First-principles data

1. SiI2OC(CH3)(CHC(CH3)(O)) adsorbed on Sc/Si-terminated ScSi(010) (axes c < a < b): rev-vdW-DF2 net Bader charge of the adsorbate -2.11 e, work function shift on adsorption at 1 adsorbate per 1.6 nm² 0.54 eV, upper end of the adsorbate's harmonic vibrational spectrum 3042 cm-1
2. gaseous MoO2(acac)⁻, triplet, anion of: (acetylacetonato)dioxomolybdenum: ωB97X-D3(BJ) (remark: a ground state's spin is unsure) stockholder (Hirshfeld) charge on Mo 0.79 e, Hirshfeld charge per terminal O on the central Mo atom -0.50 e, Hirshfeld fragment charge q(acac) -0.79 e, net Hirshfeld spin population at the Mo site 0.85, Hirshfeld atomic spin population of each lone oxygen atom on the central molybdenum 0.05, Hirshfeld spin population on the acetylacetonato ligand 1.04
3. MoOCl4 + B → MoOCl3 + BCl reaction with all species adsorbed on Mo(110): optB88-vdW//rev-vdW-DF2 (remark: this method puts whole depositions too far uphill) ΔE_rxn (species adsorbed separately) -0.38 eV
4. amorphous indium gallium oxide with an atomic In:Ga ratio of 2:1, Ga atom (bonded to 4 O; to 5 O without the defect; 2.11 Å from the defect) at an O vacancy holding two H (charge +2; as one H on metal and a hydroxyl; the missing O was bonded to 3 In and 1 Ga; nearest metals In at 2.1 Å, Ga at 2.1 Å, In at 2.4 Å, In at 2.6 Å and In at 3.3 Å): HSE06 on r2SCAN geometries (remark: such values missed their lab check; a learned potential made the glass) ⁷¹Ga quadrupole coupling C_Q (eQV_zz/h) 23.2 MHz
5. C15 LaPt2 in Fd-3m, r2SCAN structure: DFT-r2SCAN specific Sharvin conductance, (001) plane 0.279 ×10¹⁵ S/m², specific Sharvin conductance, (110) plane 0.293 ×10¹⁵ S/m², specific Sharvin conductance, (111) plane 0.300 ×10¹⁵ S/m²
6. zinc blende BN, complex of a N vacancy and Si on the B site, charge -2: DFT-r2SCAN mean Bader charge on 3 B atoms at 1.9 Å from the defect centre 0.90 e, mean Bader charge on 3 N atoms at 2.0 Å from the defect centre -2.23 e, mean Bader charge on 6 B atoms at 2.7 Å from the defect centre 2.20 e, mean Bader charge on 5 N atoms at 2.7 Å from the defect centre -2.22 e
7. Si in Fd-3m, ordered alloy with Te substituting for 1 of 16 Si atoms, neutral Si15Te cell of symmetry F-43m, in shear on (111) along [11-2], other stresses relaxed: DFT-r2SCAN strain normal to the shear plane at 17.5% shear strain 1.0 %, strain normal to the shear plane at 21% shear strain 1.1 %, strain normal to the shear plane at 24.5% shear strain 1.1 %, strain normal to the shear plane at 28% shear strain 0.8 %, strain normal to the shear plane at 31.5% shear strain 0.5 %, strain normal to the shear plane at 35% shear strain 0.1 %
8. gas-phase ion-pair formation e⁻ + GeH2(NMe3) → GeH(NMe3)⁺ + H⁻ + e⁻: PBE0-D3(BJ)//ωB97X-D3(BJ) (remark: not checked against measurements) thermodynamic threshold (T = 0 K) 8.33 eV
9. InGaZnO4 (amorphous, quench rate = 3 K/ps), In atom (bonded to 5 O at 2.07 to 2.26 Å), defect-free, quenched sample 8: LAK on r2SCAN geometries (remark: such values missed their lab check, which had only other elements; a learned potential made the glass; the sign means little, as η is near 1) ¹¹⁵In quadrupole coupling C_Q (eQV_zz/h) 148 MHz
10. H2S adsorbed on a bare amorphous Al2O3 slab, coverage 0.90 per nm², intact: r2SCAN+rVV10 (remark: not checked against measurements; one small patch, and a learned potential made the glass; at best metastable, as a reacted form is lower in r2SCAN+rVV10) adsorbate binding energy Eb (more negative = stronger binding) -0.88 eV
11. layered hexagonal Al0.67Sc0.33N doped with 8.33 cat% Ga, held flat, clamped to the wurtzite phase's (0001) plane at +2% biaxial strain, one quasi-random Al28Sc16Ga4N48 cell: DFT (LDA) (remark: not checked against measurements) relative energy with respect to the wurtzite film 87.7 meV per formula unit
12. single Cu adatom at a B-type step on Cu(111) with 50% Mn in the edge row, at every other site: transition-state theory on PBEsol (remark: the same calculation in r2SCAN+rVV10 missed its lab check on barriers; the added element's arrangement is assumed; the prefactor is assumed, and may be tenfold off) exchange rate per path for step descent at 25 °C 2.6e+10 s⁻¹, exchange rate per path for step descent at 100 °C 6.1e+10 s⁻¹
13. O-site Cl dopant in amorphous InGaZnO (In/Ga/Zn = 1/1/2), mean over sites, Fermi level at the conduction band minimum, against ½Cl2 and ½O2: DFT-r2SCAN (remark: a learned potential made the glass; not checked against measurements; some of its traps are shallow in r2SCAN, and may ionise in a larger cell) energy of formation for charge state -1 3.22 eV
14. Si3N4(0001) (β phase, NH2: 6.0 nm⁻², NH: 6.0 nm⁻²), C atom (in C2H7AlN; bonded to 2 H, C and Al) of the adsorbed product of the step N-AlEt2* + NH3 → N-AlEt(NH2)* + C2H6 (earlier: AlEt3 monomer binds at N-H and loses Et as C2H6), coverage 0.67 per nm²: r2SCAN ΔSCF on r2SCAN+rVV10 geometries (remark: not checked against measurements; the product may have lower forms) C 1s binding energy minus that of C with bonds to 2 H, C and Al in triethylaluminium vapour -1.95 eV, initial-state part of the C 1s shift (relative to C bonded to 2 H, C and Al in gaseous AlEt3) -0.98 eV, final-state (screening) part of the C 1s shift (relative to C bonded to 2 H, C and Al in gaseous AlEt3) -0.97 eV
15. In-Ga-Zn oxide (amorphous, 10:1:1 metal atomic ratio), In atom (bonded to 5 O; 3.52 Å from the defect) (the higher in shift of 2 such) at an O vacancy holding two H (charge 0; as two H on metals; the missing O was bonded to 2 In, 1 Ga and 1 Zn; nearest metals Ga at 2.2 Å, Zn at 2.2 Å, In at 2.2 Å, In at 2.3 Å and In at 3.6 Å): DFT-r2SCAN (remark: not checked against measurements; a learned potential made the glass; with the core hole its sign may differ) In 1s binding energy shift in the initial-state approximation, relative to the In mean in the pristine film 0.23 eV, ΔEB(In 1s, initial state) with respect to the same site in the defect-free cell -0.02 eV
16. the gas-phase reaction SiMe3(NiPr2) → SiMe3(NHiPr) + propene: ωB97M(2)//PBE0-D3(BJ) (remark: not checked against measurements) heat of reaction at 298 K (ΔH, negative if exothermic) 55.9 kJ/mol
17. gas-phase dissociative ionization e⁻ + Ti(iPr)(OMe)3 → Ti(iPr)(OMe)2 + OCH3⁺ (rearranged) + 2 e⁻: B2GP-PLYP-D3(BJ)//ωB97X-D3(BJ) (remark: not checked against measurements) thermodynamic threshold (T = 0 K) 11.80 eV
18. bare W(110) slab, reaction Ru(EtCp)2 → C14H17Ru* + H* (by C-H scission; Ru(EtCp)2 = bis(ethylcyclopentadienyl)ruthenium), 1.13 nm² cell: r2SCAN+rVV10 (remark: crowded by its periodic images) C–H separation at the saddle point for the bond that breaks 1.49 Å, lower bound on the imaginary frequency of the transition state 929 cm-1, zero-point energy correction to the transition-state energy relative to the separated reactants -0.40 eV
19. the gas-phase ion-pair formation e⁻ + TeO3 → TeO2⁺ + O⁻ + e⁻: B2GP-PLYP-D3(BJ)//ωB97X-D3(BJ) (remark: not checked against measurements) thermodynamic threshold (T = 0 K) 11.24 eV
20. monoclinic HfO2 in P2_1/c, C on the O site, charge -1, spin 1/2, on the O site with 4 Hf at a mean 2.20 Å, about C1 symmetry, nucleus: Hf with 6 O at 2.05 to 2.29 Å and 1 C at 2.18 Å, 2.18 Å from the atom with the most spin: DD-PBE0 on HSE06 geometries (remark: this charge is never the stable one; the isotropic part lacks core polarization) A_iso(¹⁷⁷Hf) 36.3 MHz, axial hyperfine constant b of hafnium-177 with A∥ = a + 2b 5.34 MHz
21. SiHCl3/hydroxylated anatase TiO2(001), terminal OH density 4.7 nm⁻², coverage 0.78 per nm², intact: r2SCAN+rVV10 (remark: distant slab atoms move, so it may depend on the cell's size; the real surface's reconstruction is left out) closest bonding distance of adsorbate Cl to surface Ti 2.51 Å, closest bonding distance of adsorbate Si to surface O 1.65 Å, length of the shortest O-H···Cl H-bond, measured from the surface H atom to the acceptor 2.42 Å, largest Si-Cl bond length change upon adsorption 0.265 Å, largest Si-H bond length change upon adsorption -0.005 Å
22. the product complex of the gas-phase reaction Hf(CH3)2Cp2 + Si(OH)(OSiH3)3 → Hf(CH3)Cp2(OH) + Si(CH3)(OSiH3)3, singlet; second reactant: a molecular model of a lone silanol; surface modeled: silica: PW6B95-D3(BJ)//ωB97X-D3(BJ) (remark: not checked against measurements) ΔH_298 with respect to the isolated reactants -92.0 kJ/mol
23. Al2Nb3N in P4_132, r2SCAN structure: r2SCAN + SOC specific Sharvin conductance, (001) plane 0.195 ×10¹⁵ S/m², specific Sharvin conductance, (110) plane 0.196 ×10¹⁵ S/m², specific Sharvin conductance, (111) plane 0.198 ×10¹⁵ S/m²
24. amorphous indium zinc oxide with an atomic In:Zn ratio of 1:2, In atom (bonded to 5 O; 3.73 Å from the defect) at an O vacancy (charge +2; the missing O was bonded to 1 In and 3 Zn; nearest metals Zn at 2.0 Å, Zn at 2.2 Å, In at 2.4 Å, Zn at 2.7 Å and Zn at 3.3 Å): DFT-r2SCAN (remark: not checked against measurements; a learned potential made the glass; includes a lasting rearrangement of the glass; without the cell's charged background, about 0.2 eV higher per unit of positive charge; with the core hole its sign may differ) In 1s binding energy shift in the initial-state approximation, relative to the In mean in the pristine film 0.14 eV, ΔEB(In 1s, initial state) with respect to the same site in the defect-free cell -0.05 eV